crystal	symmetry	method	remark	formation enthalpy [eV atom⁻¹]
InLi$_2$NaRb$_4$Te$_4$	I$\bar{4}$2m, No. 121	PET-OMat-S (machine-learned potential)	-	-0.89
BeHg$_4$S$_2$Se$_4$Zn	Cm, No. 8	DFT-HSE06	-	-0.49
CaLa$_2$Mg$_3$Pt$_4$	C222, No. 21	DFT-r2SCAN	-	-0.92
TeZr$_7$	Fm$\bar{3}$m, No. 225	AM05	doubtful: it includes the strain energy of another functional's geometry	-0.20